Simulation summary

r2SCAN+rVV10 gives CsNaGe2Cl6 in C2/c a shortest Ge–Cl bond length of 2.28 Å, a shortest Na–Cl bond length of 2.71 Å and a shortest Cs–Cl bond length of 3.44 Å.
r2SCAN meta-GGA gives Zr2CuAu in P4mm a shortest Cu–Au bond length of 2.80 Å, a shortest Zr–Cu bond length of 2.82 Å and a shortest Zr–Au bond length of 2.87 Å.
r2SCAN meta-GGA predicts that intermetallic SrCaAl in Pnma has a shortest Ca–Al bond length of 3.24 Å and a shortest Sr–Al bond length of 3.53 Å.
r2SCAN+rVV10 predicts that intermetallic BaSrAg2Bi2 in P-3m1 has a shortest Ag–Bi bond length of 2.84 Å, a shortest Sr–Ag bond length of 3.47 Å and a shortest Ba–Bi bond length of 3.64 Å.
r2SCAN+U predicts that francium sodium vanadium fluoride (Fr2NaVF6) in C2/m has a shortest V–F bond length of 1.94 Å, a shortest Na–F bond length of 2.30 Å and a shortest Fr–F bond length of 3.17 Å.
r2SCAN+rVV10 gives C16H8F4I2N4 in P-1 a shortest C–H bond length of 1.08 Å, a closest N–N contact distance of 1.26 Å, a shortest C–N bond length of 1.33 Å, a shortest C–F bond length of 1.34 Å, a closest C–C contact distance of 1.38 Å and a shortest C–I bond length of 2.11 Å.
r2SCAN meta-GGA gives intermetallic La5ZnGa2 in I4/mcm a closest Ga–Ga contact distance of 2.56 Å, a shortest La–Ga bond length of 3.21 Å and a shortest La–Zn bond length of 3.30 Å.
r2SCAN+rVV10 predicts that C2H6CdCl2N10 in P21/c has a shortest N–H bond length of 1.01 Å, a closest N–N contact distance of 1.28 Å, a shortest C–N bond length of 1.33 Å, a shortest H–Cl bond length of 2.31 Å and a shortest Cd–N bond length of 2.36 Å.
r2SCAN+U gives indium chromium oxide (InCrO3) in R-3 a shortest Cr–O bond length of 2.01 Å and a shortest In–O bond length of 2.10 Å.
r2SCAN meta-GGA predicts that calcium palladium indium silicide (Ca3PdIn3Si2) in P-62m has a shortest In–Si bond length of 2.79 Å, a shortest Pd–In bond length of 2.85 Å and a shortest Ca–Pd bond length of 3.04 Å.
r2SCAN meta-GGA predicts that intermetallic Y2Mg15Zn2 in R-3m has a closest Zn–Zn contact distance of 2.82 Å, a closest Mg–Mg contact distance of 2.89 Å and a shortest Y–Zn bond length of 3.39 Å.
r2SCAN meta-GGA predicts that Ac2Au3Al4Sn in P-4m2 has a shortest Au–Al bond length of 2.54 Å, a shortest Al–Sn bond length of 2.75 Å and a shortest Ac–Al bond length of 3.45 Å.
r2SCAN+rVV10 gives lanthanum gallium selenide (La3GaSe6) in Cmc21 a shortest Ga–Se bond length of 2.40 Å and a shortest La–Se bond length of 2.91 Å.
r2SCAN meta-GGA gives hafnium nickel palladium arsenide (Hf3Ni2Pd2As4) in Pm a shortest Ni–As bond length of 2.36 Å, a shortest Pd–As bond length of 2.48 Å and a shortest Hf–As bond length of 2.58 Å.
r2SCAN meta-GGA predicts that scandium beryllium boride (ScBeB14) in Imma has a closest B–B contact distance of 1.70 Å, a shortest Be–B bond length of 1.98 Å and a shortest Sc–B bond length of 2.42 Å.
r2SCAN+U+rVV10 predicts that ZnCoCl4 in C2221 has a shortest Zn–Cl bond length of 2.26 Å and a shortest Co–Cl bond length of 2.28 Å.
r2SCAN meta-GGA gives SrNi12B6 in R-3m a shortest Ni–B bond length of 2.02 Å and a shortest Sr–Ni bond length of 3.12 Å.
r2SCAN+U gives Sr2CaCu2O4Cl2 in I4/mmm a shortest Cu–O bond length of 1.96 Å, a shortest Ca–O bond length of 2.50 Å, a shortest Sr–O bond length of 2.59 Å and a shortest Cu–Cl bond length of 2.96 Å.
r2SCAN+rVV10 gives Y6SbTe3Se2 in C2/m a shortest Y–Se bond length of 2.87 Å, a shortest Y–Sb bond length of 2.98 Å and a shortest Y–Te bond length of 3.06 Å.
r2SCAN meta-GGA predicts that Ba8PdGa2 in C2/m has a shortest Ba–Ga bond length of 3.40 Å and a shortest Ba–Pd bond length of 3.41 Å.
r2SCAN+rVV10 gives rubidium promethium terbium telluride (Rb3PmTb2Te6) in C2/m a shortest Tb–Te bond length of 3.11 Å, a shortest Pm–Te bond length of 3.16 Å and a shortest Rb–Te bond length of 3.59 Å.
r2SCAN meta-GGA gives Hf3SiN in Cmcm a shortest Hf–N bond length of 2.21 Å and a shortest Hf–Si bond length of 2.67 Å.
r2SCAN+U+rVV10 predicts that CsCrH2F6 in C2/c has a shortest H–F bond length of 0.97 Å, a shortest Cr–F bond length of 1.88 Å and a shortest Cs–F bond length of 2.99 Å.
r2SCAN meta-GGA gives cesium sodium mercury hydride (Cs3NaHg2H8) in P-3m1 a shortest Hg–H bond length of 1.74 Å, a shortest Na–H bond length of 2.44 Å and a shortest Cs–H bond length of 3.03 Å.